DFT results

Calculations on Sc on Hf's site next to Ta on Hf's site in monoclinic HfO2 [P21/c] (in its lowest form at each charge) with r2SCAN (remark: the supercell may bias an open shell's anisotropy; not checked against measurements) yield a dΔE_f/dε for (001) in-plane biaxial strain (positive in tension), q = -1, εF = 0 at the VBM of 10 meV/% and a formation energy change per unit tensile strain under [100] uniaxial stress, q = -1, EF at the valence band maximum of -41 meV/%.

Calculations on Os on the Al site (OsAl) in alpha-alumina (ground-state structure at each charge state q) with r2SCAN (remark: the supercell may bias an open shell's anisotropy; not checked against measurements) yield a strain derivative of the formation energy in charge state 0 under tensile biaxial strain in the (001) plane of -198 meV/% and a strain derivative of the defect formation energy under uniaxial tension along [100], charge state 0 of -70 meV/%.

Calculations on a pair made of C on the O site and the Li interstitial (C_O–Li_i) in quartz (silica) [P3_221] (ground-state structure at each charge state q) with DD-r²SCAN (remark: the supercell may bias an open shell's anisotropy; not checked against measurements) yield a strain derivative of the formation energy in charge state 0 under tensile biaxial strain in the (001) plane of -51 meV/%, a lowest slope of formation energy vs. tensile strain among defect orientations, uniaxial stress along [100], charge 0 of -52 meV/% and a strain derivative of the defect formation energy for uniaxial stress along [100] (tensile strain positive), charge state 0, maximum over defect orientations of -1 meV/%.

Calculations on Fe on Ga's site next to Hf on Ga's site in β-Ga2O3 [C2/m] (in its lowest form at each charge) with HSE06 (remark: the supercell may bias an open shell's anisotropy; not checked against measurements) yield a dΔE_f/dε for (001) in-plane biaxial strain (positive in tension), q = +1, εF = 0 at the VBM of -154 meV/% and a formation energy change per unit tensile strain under [100] uniaxial stress, q = +1, EF at the valence band maximum of -31 meV/%.

With HSE06, we obtain for F on O's site next to Nb on Zr's site in monoclinic ZrO2 [P21/c] (in its lowest form at each charge) (remark: the supercell may bias an open shell's anisotropy; not checked against measurements) a strain derivative of the formation energy in charge state 0 under tensile biaxial strain in the (001) plane of 2 meV/% and a strain derivative of the defect formation energy under uniaxial tension along [100], charge state 0 of -17 meV/%.